Calculated properties

formula, space group, case, method, remark, valence band maximum below the vacuum level [eV], observed
LiBaAlF6, P312, "(11-20) surface, 10.3 Å film", vdW-DF-C09, -, 7.7, -
K2NiO2 (110), I4/mmm, 11.1 Å slab, LDA+U, -, 4.2, -
CsRb4F5, C2/m, "(100) surface, 17.4 Å film", optPBE-vdW, -, 5.3, -
hafnium tungstate (HfW2O8), P-3m1, "2D slab, 3-layer stack", rev-vdW-DF2, -, 9.2, -
SrAlSiH, -, "(11-20)-cut slab, around 8 angstroms thick, outermost hydrogen swapped out for bromine", HSE06 hybrid DFT, -, 4.7, -
SrZn2F6, C2/m, "(010) surface, 8.0 Å film", DFT (PBEsol), -, 7.4, -
PtSn2Nb2S10, Cm, "2D slab, thickness 1 layer", r²SCAN+D3(BJ), -, 5.8, -
TeSe2, -, 2D slab, DFT (PBEsol), -, 5.5, -
InTiF5, Imm2, "(010) surface, 13.4 Å film", r2SCAN meta-GGA, -, 6.8, -
ScCoH3 (100), Cmcm, 3.4 Å slab, r2SCAN meta-GGA, -, 3.1, -
α-thorium(IV) chloride (100), -, 12.9 Å slab, r2SCAN meta-GGA, -, 8.6, -
FrAgS (010), Cmcm, 13.7 Å slab, HSE06 hybrid DFT, -, 4.1, -
In2Ga4Te3Se3, Cm, "2D slab, thickness 1 layer", HSE06+D3(BJ), doubtful, 5.8, -
CuSbSe (100), Pmn21, 3.8 Å slab, HSE06 hybrid DFT, doubtful: this k-mesh is coarse for a metal, 5.0, -
InGa3Se3S, -, 2D slab, PBEsol+D3(BJ), -, 5.9, -
corundum-type indium sesquioxide (0001), -, 7.3 Å slab, HLE17, -, 8.0, In2O3 (Ia-3): ionisation energy 8.15 eV
Si2Se, -, 2D slab, BLYP, -, 4.5, -
strontium orthostannate (Sr2SnO4), Cmce, "(110) facet, 7.8 Å slab", r2SCAN meta-GGA, -, 5.1, -
Mg2MnGaN4 (110), Pmn21, 8.5 Å slab, MS1, -, 3.9, -
CsBi2F7 (100), Cmmm, 14.5 Å slab, DFT (PBEsol), -, 6.6, -
SrAuAs (110), I41md, 12.4 Å slab, BEEF-vdW, -, 3.9, -
Ba3ZnN2O (110), P4/mmm, 14.4 Å slab, DFT (PBEsol), -, 2.4, -
Rb2NaMnO4 (010), P21/m, 5.9 Å slab, HSE06 hybrid DFT, -, 4.8, -
CaInClBr2 (100), Cmcm, 8.5 Å slab, r2SCAN meta-GGA, -, 5.8, -
Na3GaI4 (100), I4/mmm, 16.0 Å slab, HSE12, -, 5.5, -
Sr2InAs2 (100), Cmc21, 8.6 Å slab, r2SCAN meta-GGA, -, 3.7, -
SrGeF, -, "(11-20) film, about 8 Å thick (on the ordered crystal's own axes), with Sn for the outermost Ge", HSEsol, -, 3.8, -
Ga2AlB2As5 (010), Cm, 7.4 Å slab, HISS, -, 5.8, -
Ag2Te3S, Cc, "(010) surface, 18.1 Å film", BEEF-vdW, -, 4.5, -
cubic calcium hexafluorozirconate (001), -, 8.5 Å slab, HSE06 hybrid DFT, -, 11.3, -
AsP, P3m1, "2D slab, thickness 1 layer", r2SCAN meta-GGA, doubtful, 6.4, -
Rb2CuTaS4 (100), Fddd, 5.5 Å slab, HSE12s+SOC, -, 4.6, -